Calculated properties

| compound | symmetry | system | theory | result |
|---|---|---|---|---|
| In3Ga2As4Sb | Cm | - | GW (G0W0 from r²SCAN) | computed largest energy gap near the Fermi level 0.411 eV; computed occupied-unoccupied gap 0.411 eV |
| BaMgBiH | P3m1 | - | evGW0@r²SCAN | computed largest energy gap near the Fermi level 2.268 eV; computed occupied-unoccupied gap 2.268 eV |
| Rb2TeSe2 | Cc | neutral Se-on-Te antisite (Se_Te), 30 atoms per supercell | HSE06 | computed largest energy gap near the Fermi level 1.584 eV; computed occupied-unoccupied gap 1.584 eV |
| ZnN6 | C2 | neutral N vacancy (site 6 of 8), 42-atom cell | HISS | computed largest energy gap near the Fermi level 3.294 eV; computed occupied-unoccupied gap 3.294 eV; net spin magnetization integrated over the cell 1 Bohr magnetons; largest atomic spin magnetic moment 0.220 Bohr magnetons |